First-principles data

Calculations on ZnMoN₂ (P6₃mc) with r2SCAN yield a Pugh's ductility index (B/G) of 2.04, a longitudinal elastic wave velocity (vl) of 7.51 km/s, a shear-wave speed cs of 4.09 km/s, a Debye-averaged speed of sound of 4.56 km/s, a Debye temp. of 620 K and a κph,min of 1.8 W m-1 K-1.
With r2SCAN, we obtain for NbW5Mo2 (I4/mmm) a N(EF) with SOC of 0.40 per eV per atom.
Calculations on (N₂H₆)(C₂O₂N₈) (P1̄) with r²SCAN+rVV10 yield a shortest H–N distance of 1.05 Å, a shortest O–N distance of 1.30 Å, a N–N nearest-neighbor distance of 1.31 Å and a shortest C–N distance of 1.33 Å.
With r²SCAN+rVV10, we obtain for Rb₂AgIrCl₆ (Fm3̄m) an energy offset between the first and second valence bands of 0.00 eV.
With r2SCAN, we obtain for NaTaSiO₅ (C2/c) an E_form of -3.0 eV per atom.
With r2SCAN, we obtain for CoNi₃ (Pmm2) a compression modulus of 223 GPa.
Calculations on Sr₃LaMn₄O₁₂ (Pmm2) with r²SCAN+U yield a largest sphere-integrated spin magnetisation of 2.81 μ_B, an avg. spin splitting (VBM − 1 eV to VBM) of 0.005 eV, a splitting between spin-up and spin-down bands averaged over the bottom 1 eV of empty states of 0.001 eV and a relative energy of the lowest-lying non-altermagnetic spin structure (lowest altermagnet taken as zero) of 0.1 meV per magnetic atom.
Calculations on Ruddlesden-Popper NaYTiO₄ (Pbcm) with r2SCAN yield a Vzz at the Ti nucleus of -1.30 ×10²¹ V/m², an EFG asymmetry (Ti) of 0.83, a magnitude of CQ(Ti) of 7.74 MHz and a highest nuclear quadrupole resonance frequency of titanium of 1.54 MHz.
With r²SCAN+rVV10, we obtain for C₂₄H₂₆Cd₂N₄O₁₀ (P1̄) an average volume per atom of 9 Å³ per atom.
With r2SCAN, we obtain for K2OsO4 (C2/m) a hole effective mass mh* at 5° from [001] of 9.5 m₀.
With r²SCAN+rVV10, we obtain for K₃HTe (Pm3̄m) an electron effective mass for density of states calculations of 1.0 m₀, an electron effective density of states (Nc) at room temperature of 2.6e+19 cm^-3, an energy offset of the second conduction band from the first of 0.00 eV, a mh* of 1.4 m₀, an effective hole mass for density of states calculations of 4.6 m₀ and an effective density of states for holes at room temperature of 2.4e+20 cm^-3.
With r²SCAN+rVV10, we obtain for RbPuSnBr₆ (P1) a magnetization of 0.19 T.
With r2SCAN, we obtain for Mg3Pd4In4 (Immm) an unscreened Drude plasma energy of 5.63 eV, a minimum Drude plasma frequency over polarization directions of 4.79 eV, an energy of the lowest-lying plasmon of 11.00 eV, a localised surface plasmon Q factor (−ε1/ε2) for 633 nm light of 0.97, a solar absorptance αs (opaque) of 25 % and a light transmittance τv of a 10 nm layer of 26 %.
With r2SCAN, we obtain for BaRh₂Sn₂ (Fddd) a Vzz at the Ba nucleus of -9.66 ×10²¹ V/m², an EFG asymmetry (Ba) of 0.71, a magnitude of CQ(Ba) of 55.1 MHz, a highest nuclear quadrupole resonance frequency of barium of 29.8 MHz, a Vzz at the Rh nucleus of -2.10 ×10²¹ V/m² and an EFG asymmetry (Rh) of 0.47.
With r2SCAN, we obtain for LiAlSi2O6 (C2/c) an average Bader volume per Li atom of 3.4 Å^3, an average Bader volume per Al atom of 3.2 Å^3, an average Bader volume per Si atom of 2.7 Å^3 and an average Bader volume per O atom of 14.2 Å^3.
With r²SCAN+rVV10, we obtain for KTlSrCl6 (P-31c) an average Bader volume per K atom of 21.7 Å^3, an average Bader volume per Tl atom of 17.6 Å^3, an average Bader volume per Sr atom of 19.2 Å^3 and an average Bader volume per Cl atom of 36.0 Å^3.